Formula & Space group & Case & Theory & Remark & Si 2p binding-energy shift from the defect-free crystal in the initial-state approximation (average of 2 atoms 1.8 Å from the defect center) [eV] & Si 2p binding-energy shift from the defect-free crystal in the initial-state approximation (average of 2 atoms 2.6 Å from the defect center) [eV] & Si 2p binding-energy shift from the defect-free crystal in the initial-state approximation (average of 2 atoms 2.9 Å from the defect center) [eV] & Si 2p EB(defective) − EB(pristine) in the initial-state picture for an atom 3.4 Å from the defect centre [eV] & Si 2p EB(defective) − EB(pristine) in the initial-state picture for an atom 4.6 Å from the defect centre [eV] \\
\hline
4H-silicon carbide & #186 & F_{C} defect, 4H polytype, charge +1, on the C site with 4 Si at 1.89 Å & r2SCAN & such values missed their lab check; the frozen core may make Si's shifts 10 to 20% too large & 1.45 & 0.40 & 0.47 & 0.39 & 0.52 \\